{"compound": "gaseous AsBr3", "system": "name: arsenic tribromide", "method": "binary-encounter-Bethe (BEB) theory on G0W0 levels//ωB97X-D3(BJ)", "remark": "not checked against measurements", "electron energy at the peak of the ionisation cross section [eV]": 59}